First-principles data

We ran the Bethe-Salpeter equation (on r2SCAN's bands) on KZn2(BO3)Cl2 in R32 and found that its total oscillator strength of the lowest bright exciton is 2.51 per nm³, its singlet–triplet energy gap ΔEST is 192.9 meV, its lowest bright exciton oscillator strength for optimally polarised light is 3.8 per nm³, its Bethe-Salpeter binding energy Eb of the first singlet exciton is 1.147 eV, its first bright exciton energy above S1 is 0.000 meV and its offset above S1 of the lowest singlet exciton that is not optically dark is 0.000 meV.

We ran r²SCAN on H2B2P2O9 in #5 and found that its magnetic moment per atom is 0.0 μB/atom.

When AcPd3 in Pm-3m is calculated with r²SCAN, the phonon-limited resistivity at 300 K along the most conductive direction (r2SCAN) is 6.92 uOhm cm, the ρ_max/ρ_min over crystal directions in r2SCAN is 1, the Ziman resistivity ρe-ph at T = 77 K (r²SCAN) is 1.45 uOhm cm, the temperature coefficient of the phonon-limited resistivity at 300 K in r2SCAN is 0.343 % per K, the τ_Drude(300 K) is 31.6 fs and the plasma energy ħω_p (r2SCAN) is 4.73 eV.

We ran r2SCAN+rVV10 on GaSnO4B in #31 and found that its formation energy per atom is -2.0 eV/atom.

We ran anisotropic Eliashberg theory in PBEsol on AlZnPtLi in #216 and found that its critical temperature within the anisotropic Migdal–Eliashberg formalism is 0.1 K.

When PtKRb2Ge4 in #59 is calculated with r2SCAN+rVV10, the formation energy per atom is -0.3 eV/atom.

When HfZnF6 in #148 is calculated with r²SCAN, the ε(0) is 7.

We ran HSE06 on MnSr2LiH6 in #166 and found that its calculated Eg^dir is 3.25 eV.

When Mg2SnSiP4 in I-4 is calculated with HSE06, the calculated VBM–CBM gap is 2.3 eV.

When PtSi2P2 in #4 is calculated with r²SCAN, the cell volume per atom is 17 Å³ per atom.

We ran r²SCAN on PtBaGe3 in #107 and found that its crystallographic density Dx is 8.44 g cm⁻³, its decomposition energy ΔEd (compound minus competing phases) is -63 meV/atom, its cohesive energy per atom is 4.55 eV/atom and its total DOS at the Fermi energy is 0.31 per eV per atom.

When RuSeS in P213 is calculated with r2SCAN+rVV10, the cell volume per atom is 16 Å³ per atom.

We ran r²SCAN on Bi2AsS2 in #12 and found that its hole effective mass in the heaviest direction is 0.50 m_0, its vertical energy spacing from the valence band edge to the next band below is 0.34 eV, its closest approach in energy of the next band to the lowest conduction band in the vicinity of the CBM is 0.07 eV, its minimum energy spacing between the highest and second-highest valence bands near the band edge is 0.25 eV and its avg. in-plane mh* from r2SCAN is 0.44 m_0.

We ran r²SCAN on PbTh2 in #194 and found that its formation energy per atom is -0.3 eV/atom.

We ran PBEsol on La2CdH2 in I4/mmm and found that its lowest principal resistivity ρ_min at 300 K (phonon scattering only) is 37.51 uOhm cm, its maximum-to-minimum directional resistivity ratio is 3.09 and its square-wire resistivity ρ (w = 8 nm, T = 300 K) is 50.8 uOhm cm.

When La2GeSiTe in #160 is calculated with r2SCAN+rVV10, the cell volume per atom is 27 Å³ per atom.